Task: estimate the HISS result for the (100) face of Al2 Mn1 O8 W1 (Cmmm, orthorhombic) (9.3 Å film) (remark: doubtful: it includes the strain energy of another functional's geometry).
Answer: surface formation energy 2.10 J/m²

Task: estimate the r²SCAN result for the (100) face of Ag2 Cu1 Sn1 (Pmmn, orthorhombic) (9.2 Å film).
Answer: surface formation energy 0.73 J/m²

Task: estimate the r²SCAN result for the (110) surface of beta-Co2As2O7 (C2/m) (14.9 Å film).
Answer: surface formation energy 0.46 J/m²

Task: estimate the GAM result for the (11-20) face of Al1 C2 S1 Ti4 (P-6m2, hexagonal) (6.2 Å film) (remark: doubtful: it includes the strain energy of another functional's geometry).
Answer: surface formation energy 2.25 J/m²

Q: What does EAM (force field) give for the (0001) face of Ag3 Au1 Pt2 (P-3m1, trigonal) (14.1 Å film)?
A: The surface formation energy is 0.71 J/m².

Q: What does HSE give for the (110) face of In4 Pd5 Zr1 (P4/mmm, tetragonal) (7.1 Å film) (remark: doubtful: it includes the strain energy of another functional's geometry)?
A: The surface formation energy is 0.98 J/m².

Q: What does HSE give for the (10-10) face of As2 Ga1 Y6 (P-62m, hexagonal) (13.6 Å film) (remark: doubtful: it includes the strain energy of another functional's geometry)?
A: The surface formation energy is 0.64 J/m².

Task: estimate the GGA-PBEsol result for the (0001) face of Mg1 Ni3 (P6_3/mmc, hexagonal) (8.2 Å film).
Answer: surface formation energy 1.83 J/m²

Q: What does r²SCAN give for the (110) face of As1 In2 Sb1 (I-42d, tetragonal) (11.2 Å film)?
A: The surface formation energy is 0.51 J/m².

Q: What does r²SCAN give for the (110) face of Mg3 Pt2 Zr1 (Pmc2_1, orthorhombic) (11.2 Å film)?
A: The surface formation energy is 1.48 J/m².

Task: estimate the vdW-DF3-opt1 result for the (100) face of P1 Se3 Sr1 (P2_1/c, monoclinic) (11.5 Å film) (remark: doubtful: it includes the strain energy of another functional's geometry).
Answer: surface formation energy 0.35 J/m²

Task: estimate the MACE-MPA-0 (machine-learned potential) result for the (110) face of Ge1 O6 Ti2 (C2/c, monoclinic) (7.7 Å film).
Answer: surface formation energy 0.26 J/m²